First-principles data

compound; space group; case; method; remark; result; measured
ilmenite-type ZnSnO3; R-3; -; PBEsol; -; volume 11 Å³ per atom; -
ReSTe; F-43m; (001) facet, 5.0 Å film; PBE; doubtful: it includes the strain energy of another functional's geometry; surface energy 0.6 J/m²; -
CdI2-type MgBr2; P-3m1; -; r²SCAN+D3(BJ); -; calculated band gap 5.2 eV; band gap 8.2 eV
Ti4CrFe2Ni intermetallic; R3m; (11-20) facet, 10.6 Å film; r²SCAN+rVV10; doubtful; calculated band gap 0.0 eV; -
L10 PdAu; P4/mmm; (110) surface, 12.0 Å film; PBEsol; -; work function 5.4 eV; -
magnesium zirconium indium carbide MgZrInC; P-6m2; B replacing C (B_C), 1 in 8; r2SCAN; -; substitution energy 1.2 eV; -
SeS; P4/mmm; (001) facet, 16.5 Å film; PW91; doubtful: it includes the strain energy of another functional's geometry; surface energy 0.0 J/m²; -
ZrN; P63/mmc; neutral Zr vacancy, 36-atom cell, N-rich; SevenNet-l3i5 (machine-learned potential); -; formation energy 0.3 eV; -
TaNbAsP; Imm2; (100) facet, 5.1 Å film; PBE; -; work function 4.6 eV; -
monoclinic InGaO3; C2/m; (100) facet, 12.7 Å film; PBEsol; -; electron affinity 5.0 eV; -
BaSrSi4; P2/m; As substituting for Si (site 1 of 2), 1 in 16; SevenNet-0 (machine-learned potential); -; substitution energy -0.6 eV; -
Cd3Se2S; Cmc21; -; PBEsol; -; hole mass (harmonic mean over directions) 0.229 m_e; -
strontium copper antimonide SrCu2Sb2; Cmme; Pd replacing Cu (Pd_Cu) (5-fold site), 1 in 12; PBE; -; substitution energy -0.8 eV; -
C2Si; P3m1; (11-20) surface, 7.4 Å film; PBE; -; surface energy 2.1 J/m²; -
Al2GeSiO7; Cm; (010) facet, 11.8 Å film; PBE+D3(BJ); doubtful: it includes the strain energy of another functional's geometry; surface energy 1.9 J/m²; -
titanium niobium molybdenum nitride TiNb2MoN4; P-6m2; (11-20) facet, 5.8 Å film; PBEsol; -; density of states within about 0.2 eV of the Fermi level 0.678 states/eV per atom; -
1T-TiS2; -; Sb replacing S (Sb_S), under +1.5% of biaxial strain in the (0001) plane, 1 in 18; PBE+D3(BJ); -; density of states within about 0.4 eV of the Fermi level 0.380 states/eV per atom; -
Na3AlGeSe; Ima2; (010) facet, 13.8 Å film; PBEsol; -; surface energy 0.3 J/m²; -
Al5GaN6; P31m; -; PBEsol; -; electron effective mass 0.29 electron masses; -
C54 TiGe2; Fddd; (100) surface, 6.3 Å film; WC; -; work function 4.1 eV; -
tantalum niobium oxide TaNbO5; P2_1/m; (010) facet, 3.9 Å film; MACE-MPA-0 (machine-learned potential); -; surface energy 0.6 J/m²; -
YPb2VO6; Amm2; (010) surface, 9.3 Å film; vdW-DF; -; calculated band gap 2.4 eV; -
molybdenum tin silicide MoSnSi; P3_212; (0001) facet, 11.7 Å film; HSE03; -; work function 4.3 eV; -
Al4In4Sb7As; Fmm2; -; PBEsol; -; electron effective mass 0.04 electron masses; -
TlSe-type TlInTe2; -; -; PBEsol; -; formation energy -0.3 eV per atom; -
TaSiC2; R3m; (11-20) surface, 9.6 Å film; PBEsol; -; surface energy 2.1 J/m²; -
Ti2TaNbAl12 intermetallic; Pmmm; neutral Ti vacancy defect (v_Ti), 32-atom cell; PBEsol; -; density of states within about 0.4 eV of the Fermi level 0.332 states/eV per atom; -
Zr2Ge2PCl; P4mm; -; rSCAN; doubtful; density of states within about 0.4 eV of the Fermi level 0.193 states/eV per atom; -
lithium magnesium nitride LiMgN; Pnma; neutral Li antisite on the Mg site (Li_Mg), 24-atom cell; r2SCAN; -; "net spin moment of the cell 0.950 μB; largest spin moment on one atom 0.139 μB"; -
IrPd2NiSi2; P3m1; (11-20) surface, 5.9 Å film; PBEsol; -; surface energy 2.0 J/m²; -
hafnium zirconium oxide Hf3ZrO8; P-42m; neutral Hf vacancy defect (v_Hf) (site 2 of 2), 24-atom cell; r2SCAN; -; "calculated widest gap near the Fermi level 2.643 eV; calculated gap between filled and empty levels 1.004 eV"; -
Nb5TeSeS2; Cm; -; PET-OMat-S (machine-learned potential); -; volume 19 Å³ per atom; -